At the r2SCAN level, an O atom (bonded to 2 In and 1 Zn; to 3 In and 1 Zn without the defect; 2.92 Å from the defect) at interstitial H (charge -1; as a hydroxyl; nearest metals In at 2.6 Å, Zn at 2.7 Å, In at 2.7 Å, Ga at 3.0 Å and Ga at 3.1 Å) in InGaZnO4 (amorphous, low density, 4.75 g/cm³) (remark: such values missed their lab check; a learned potential made the glass; metals trap two of the electrons, and in HSE06 such forms are almost never as stable as charge +1; the sign means little, as η is near 1) shows an oxygen-17 quadrupolar coupling C_Q of 4.74 MHz and an EFG asymmetry parameter η of 0.91.